DFT results

At the DFT (PBEsol) level, one adsorbed O atom on an Ir(110) substrate shows a d_TS(ad–Ir), shortest, lowest-barrier hop of 1.74 Å, a vertical distance above the clean surface's outermost atom at the saddle of the minimum-barrier hop of 1.82 Å, a q_Bader at the saddle point of the easiest hop of -0.63 e and an abs(m_s) of the adatom from Hirshfeld partitioning, saddle point of the lowest-barrier hop of 0.00 μ_B.